Crystal & Space group & Theory & Remark & E_form [eV/atom] \\
\hline
Sc2FeZn4Ge2 & I4/mmm & LDA & doubtful: it includes the strain energy of another functional's geometry & -0.32 \\
Ca2LaYAl4Si4 & C2/m & HSE06 & - & -0.51 \\
Mo5Ag3 & Cmm2 & optB86b-vdW & doubtful: it includes the strain energy of another functional's geometry & 0.27 \\
Rb3PoF & Pm-3m & PET-MAD-S 1.6 (machine-learned potential) & - & -1.85 \\
Co2Cu4Al & R3m & PET-OMat-S (machine-learned potential) & - & 0.00 \\
Pt5Pd2Zn & I4/mmm & HSE06 & doubtful: it includes the strain energy of another functional's geometry & -0.27 \\
Cu2HgGeS2Te2 & C2 & SevenNet-l3i5 (machine-learned potential) & - & -0.19 \\
PbSn4MgSe6 & P2/m & PET-OMat-S (machine-learned potential) & - & -0.56 \\
In4GaB2Sb7 & Imm2 & r2SCAN+rVV10 & doubtful: it includes the strain energy of another functional's geometry & 0.10 \\
Cd2SnS3 & C2/c & r2SCAN+SOC & doubtful: it includes the strain energy of another functional's geometry & -0.62 \\
Hf4ZrS9Te & P3m1 & r2SCAN+D3(BJ) & doubtful: it includes the strain energy of another functional's geometry & -1.79 \\
VNbCN & C2/m & PET-MAD-S 1.6 (machine-learned potential) & - & -0.92 \\
Ta2V2C3 & R3m & SCAN+rVV10 & doubtful: it includes the strain energy of another functional's geometry & -0.52 \\
La5As4Sb & Immm & MS-PBEl & doubtful: it includes the strain energy of another functional's geometry & -1.55 \\
HfIrPd & Cmcm & OFR2 & - & -0.78 \\
Al3GaS4F4 & P3m1 & SevenNet-0+D3(BJ) (machine-learned potential) & - & -1.84 \\